Computed values

Within r2SCAN meta-GGA, a neutral Li vacancy in Li2CdGe (Fm-3m) (32-atom cell, from the pure elements) (remark: doubtful) is found to have a defect formation energy of 0.94 eV.
The P_{Se} defect in InSbSe2 (R-3m, #166) (1 out of 14) was studied in r2SCAN+D4+SOC (remark: doubtful: it includes the strain energy of another functional's geometry), where its substitution energy equals 0.69 eV.